Calculated properties

## fluorinated monoclinic HfO2(-111), with 18.3 F per nm², reaction Hf* + 4 F* + en(g) → Hf vacancy + HfF4(en)(g) (en = ethylenediamine) at a top Hf atom (originally bonded to 6 F; already out on the surface, 6.3 Å from its lattice site), in a rebuilt form of the surface, 1.31 nm² cell
ωB97M-V//r2SCAN+rVV10 results
remark: not checked against measurements; the surface has many rebuilt forms, and lower ones may exist; the surface is metastable, as it has a lower form
net reaction energy per atom removed: 0.56 eV

## fluorinated (110) surface of rutile SnO2 bearing 9.3 F atoms per nm², reaction Sn* + 4 F* + 4 CH3OH(g) → Sn vacancy + Sn(OCH3)4(g) + 4 HF(g) at a top Sn atom (originally bonded to 5 O and 1 F), 1.29 nm² cell
ωB97M-V//r2SCAN+rVV10 results
remark: r2SCAN+rVV10 missed its lab check on which materials etch; sensitive to the slab's thickness
net reaction energy per atom removed: 7.17 eV

## amorphous HfOF2, reaction Hf* + 4 F* + 2 H2(g) → Hf vacancy + HfH2F2(g) + 2 HF(g) at a top Hf atom (originally bonded to 6 F), 1.39 nm² cell
RPBE//r2SCAN+rVV10 results
remark: r2SCAN+rVV10 missed its lab check on which materials etch; one site of one small amorphous model
net reaction energy per atom removed: 4.93 eV

## LaCl3 bulk phase [P63/m], etch reaction LaCl3(s) + 2 THF(g) → LaCl3(THF)2(g)
RPBE//r2SCAN+rVV10 results
remark: only r2SCAN+rVV10 has a lab check's verdict
net reaction energy per atom removed: 0.08 eV